{"compound": "Cu₂O(100) with a bridging OH density of 5.6 nm⁻², as a model of the native oxide on Cu", "system": "bis(2,4-dimethylpentadienyl)ruthenium adsorbed, 1.43 nm² of surface per supercell", "method": "r²SCAN+rVV10", "d_min(H_molecule–Cu_surface) [Å]": 2.56, "Bader charge of the adsorbate [e]": 0.01}
{"compound": "pristine Cu(111)", "system": "H2 adsorbed on a full inhibitor layer of methanesulfonic acid (bound by MeSO3H → CH3SO3* + ½ H2; 5.4 per nm²), 1.48 nm² of surface per supercell", "method": "r²SCAN+rVV10", "d_min(H_molecule–Cu_surface) [Å]": 1.76, "maximum H–H bond elongation in the adsorbed molecule relative to the free molecule [%]": 5, "Bader charge of the adsorbate [e]": 0.06}